First-principles data

transition-state theory on optB88-vdW//r2SCAN+rVV10 gives the reaction O-H* + Ru(EtCp)2 → O-Ru(EtCp)* + EtCpH (Ru(EtCp)2 = bis(ethylcyclopentadienyl)ruthenium) at a full inhibitor layer of phenylphosphonic acid (bound by PhPO3H2 + OH* → PC6H6O3* + H2O; 3.4 per nm²) on amorphous SiO₂ with 4.1×10¹⁴ OH/cm² (1.45 nm² surface unit cell, gas-phase pressure of 10 Pa) (remark: not checked against measurements; a structure isn't fully relaxed; from a constrained structure, not a true saddle; one patch of a glass that a learned potential made; the final products' energy is unknown; the slab has a lower form; with estimated vibrations) a common logarithm of the net per-site reaction rate in s⁻¹ at 150 °C, competition from other reactions ignored of -113.9, a common logarithm of the net per-site reaction rate in s⁻¹ at 250 °C, competition from other reactions ignored of -92.8 and a common logarithm of the net per-site reaction rate in s⁻¹ at 350 °C, competition from other reactions ignored of -78.4.
transition-state theory on optB88-vdW//r2SCAN+rVV10 predicts that the reaction MoCl5 → MoCl4* + Cl* at a full inhibitor layer of octylphosphonic acid (bound by OctPO3H2 → PC8H18O3* + ½ H2; 5.4 per nm²), less one molecule per cell, on bare tungsten(110) (1.48 nm² surface unit cell, gas-phase pressure of 10 Pa) (remark: not checked against measurements; an inhibitor lifts off the surface, over an unknown barrier; from a constrained structure, not a true saddle; includes a rearrangement of the surface; other bonds change too; the adsorbed precursor is ionized, so this holds only at about one per cell; the inhibitors move aside, over an unknown barrier; the reference layer relaxed to a lower form; the top may be a constrained point on the way into the layer; the top may be too high; with estimated vibrations) has a common logarithm of the net per-site reaction rate in s⁻¹ at 250 °C, competition from other reactions ignored of -2.6, a common logarithm of the net per-site reaction rate in s⁻¹ at 400 °C, competition from other reactions ignored of -1.1 and a common logarithm of the net per-site reaction rate in s⁻¹ at 550 °C, competition from other reactions ignored of -1.1.